Calculated properties

r2SCAN+rVV10 predicts that GeH4/aminated m-HfO2(001) (3.8 μ-NH2 and 3.8 μ-OH per nm²) (coverage 0.95 per nm², intact) (remark: the surface is metastable, as it has a lower form) has a deformation energy of the surface of 0.01 eV, a deformation energy of the adsorbate of 0.00 eV, an interaction energy of the deformed adsorbate and surface of -0.34 eV, a nonlocal dispersion term of the adsorption energy of -0.20 eV, a zero-point energy change on adsorption of 0.03 eV and a highest harmonic wavenumber of the adsorbate of 2184 cm-1.

r2SCAN+rVV10 predicts that HNMe2 adsorbed on Ge(111), with one H on each top Ge atom (coverage 0.80 per nm², intact) has a deformation energy of the surface of 0.02 eV, a deformation energy of the adsorbate of 0.00 eV, an interaction energy of the deformed adsorbate and surface of -0.30 eV and a nonlocal dispersion term of the adsorption energy of -0.19 eV.